bcc Hf, 2 GPa | BLYP | density of electronic states g(E) within roughly 0.2 eV on either side of the Fermi level 1.871 states/eV per atom | ⟨v_F⟩ 4.005 10⁵ m/s | elastic tensor component C11 85.33 GPa | elastic tensor component C12 120.8 GPa | elastic tensor component C44 45.61 GPa
Si2CGe [Cm] | DFT-PBEsol | density of electronic states g(E) within roughly 0.2 eV on either side of the Fermi level 0.135 states/eV per atom
MoSTaTe3 [P3m1], using the MoVSTe3 cell parameters | DFT-PBE | density of electronic states g(E) within roughly 0.2 eV on either side of the Fermi level 0.623 states/eV per atom
CNTi2 [R-3m] | SCAN | density of electronic states g(E) within roughly 0.2 eV on either side of the Fermi level 0.319 states/eV per atom | ⟨v_F⟩ 6.187 10⁵ m/s
BiIn2Sb [P4mm], (110) in-plane biaxial strain of +2.4%, no out-of-plane cell relaxation | DFT (LDA) (remark: doubtful) | density of electronic states g(E) within roughly 0.2 eV on either side of the Fermi level 0.292 states/eV per atom | strain-induced change in total energy 8.722 meV per atom
Au2In3Ag [R3m] | PW91 | density of electronic states g(E) within roughly 0.2 eV on either side of the Fermi level 0.330 states/eV per atom
face-centered cubic Pd | DFT-PBE | density of electronic states g(E) within roughly 0.2 eV on either side of the Fermi level 2.235 states/eV per atom | ⟨v_F⟩ 2.741 10⁵ m/s | Hill-averaged shear modulus G_H 42.60 GPa | E_VRH 117.8 GPa | elastic tensor component C11 199.3 GPa | elastic tensor component C12 152.0 GPa [experiment: shear modulus 43 GPa (polycrystal, 298 K, coarse-grained, ultrasonic), Young's modulus 124 GPa (298 K), C11 227.1 GPa (single crystal, 300 K), C12 176.04 GPa (single crystal, 300 K)]
HfMoN2 [P-3m1] | PBE+SOC (remark: doubtful) | density of electronic states g(E) within roughly 0.2 eV on either side of the Fermi level 0.281 states/eV per atom